{"formula": "the aqueous equilibrium [Mg(H2O)6]²⁺ + C2H3O2⁻ ⇌ [Mg(C2H3O2)(H2O)5]⁺ + H2O", "case": "ligand, in any protonation state: acetate", "xc": "ωB97M-V/SMD//B3LYP-D4 with 12 explicit outer waters", "remark": "this method missed its lab check; the method's mean absolute error on like measurements is 1.8 log units", "log K for binding at 25 °C": 2.4, "standard Gibbs energy of reaction (Δ_rG°) at 25 °C [kJ/mol]": -13.5}